DFT results

According to HSE, Sr2Mn2OSe2F2 (I4/mmm) has an electronic permittivity of 4.60, a refractive index of 2.14, a birefringence of 0.222, a reflectance below the gap of 0.132 and an electronic polarisability of 21.0 Å³ per formula unit. At the r2SCAN+U and HSE06 level, 2H delafossite CuCrO2 shows an electronic permittivity of 5.61, an ionic permittivity of 2.82, a refractive index of 2.37, a birefringence of 0.272, a reflectance below the gap of 0.165 and an electronic polarisability of 6.30 Å³ per formula unit. At the HSE level, SrVMoO6 (P1) shows an electronic permittivity of 4.14, a refractive index of 2.03, a birefringence of 0.419, a reflectance below the gap of 0.116 and an electronic polarisability of 14.9 Å³ per formula unit. At the r²SCAN level, Ga5O7(OH) (P63mc) shows an electronic permittivity of 3.78, an ionic permittivity of 7.69, a refractive index of 1.94, a birefringence of 0.050, a reflectance below the gap of 0.103 and an electronic polarisability of 15.3 Å³ per formula unit. According to r2SCAN and r2SCAN+rVV10, CsBr2F (P4/mmm) (remark: has imaginary modes) has an electronic permittivity of 3.40, a refractive index of 1.84, a birefringence of 0.820, a reflectance below the gap of 0.088, an electronic polarisability of 13.6 Å³ per formula unit and a highest polar longitudinal frequency of 298 cm-1. At the r2SCAN and HSE06 level, NaNpO2(CO3) (Pmn21) shows an electronic permittivity of 2.66, an ionic permittivity of 4.04, a refractive index of 1.63, a birefringence of 0.066, a reflectance below the gap of 0.058 and an electronic polarisability of 9.68 Å³ per formula unit. According to HSE, BaPdF6 (R-3m) has an electronic permittivity of 2.72, a refractive index of 1.65, a birefringence of 0.078, a reflectance below the gap of 0.060 and an electronic polarisability of 10.1 Å³ per formula unit. At the r2SCAN and r2SCAN+rVV10 level, SrAg2SiSe3S (P1) shows an electronic permittivity of 6.57, an ionic permittivity of 6.15, a refractive index of 2.56, a birefringence of 0.262, a reflectance below the gap of 0.193 and an electronic polarisability of 29.6 Å³ per formula unit.